Computed values

| Compound | Symmetry | System | Theory | Remark | Result | measured |
|---|---|---|---|---|---|---|
| La2PtAu | Amm2 | Sr substituting for La (next to 3 Au and 4 Pt), 8.33% Sr | DFT (PBEsol) | - | D(E) averaged from about 0.4 eV below to about 0.4 eV above EF 0.759 states/eV per atom | - |
| ScS | - | (110)-oriented film, t ≈ 9 Å, outermost Sc atoms replaced with Pb | rVV10 | - | computed E_gap 0.0 eV | - |
| ordered Si₀.₅Ge₀.₂₅Sn₀.₂₅ | P3m1, no. 156 | boron substituting for silicon (next to 1 Si and 3 Sn), 1/18 substitution | r2SCAN meta-GGA | doubtful: it includes the strain energy of another functional's geometry | substitutional energy 0.4 eV | - |
| Au3CuSn4 | P2/m | - | DFT (PBEsol) | - | incompressibility 90 GPa | - |
| GeSb₂Te₄ | R3m, no. 160 | 2D sheet, 2-layer-thick film | HSE06 hybrid DFT | doubtful: the step to a band edge, which was taken from another method's bands, may not hold here | E_vac − EF 5.5 eV | - |
| ordered Sc₀.₇₅In₀.₂₅N | Fmmm, no. 69 | carbon substituting for nitrogen (site 2 of 3), 1/16 substitution | DFT (PBE) | - | substitutional energy 3.5 eV | - |
| Ga₂Al₃As₂SbP₂ | Cm, no. 8 | - | DFT (PBE) | - | cell volume per atom 24 A^3/atom | - |
| GaSb | P3m1 | - | r2SCAN meta-GGA | - | computed largest energy gap near the Fermi level 0.415 eV; computed HOMO-LUMO energy gap ΔEHL 0.415 eV | GaSb (sphalerite, F-43m): band gap 0.7 eV |
| ordered Mg₀.₆Zn₀.₄O | C2/m, no. 12 | - | SevenNet-l3i5 (machine-learned potential) | - | formation energy from the elements -2.1 eV atom⁻¹ | - |
| (112̄0) ordered Mg₀.₇₅Zn₀.₂₅O surface | R3̄m, no. 166 | slab thickness = 7.6 Å | DFT (PBE) | - | average nearest-neighbor distance ⟨dNN⟩ 2.051 angstrom; vertical distance between the film's topmost and bottommost nuclei 5.994 angstrom; shortest interatomic distance d_min 1.992 angstrom | - |
| SnSi4C5 | R3m | - | DFT (PBEsol) | - | lattice parameter a 3.174 angstrom; lattice parameter c 39.15 angstrom | - |
| CuPt-ordered InGaSb2 | R3m | (11-20) surface, 6.6 Å film | DFT (PBE) | - | E_vac − EF 4.6 eV | - |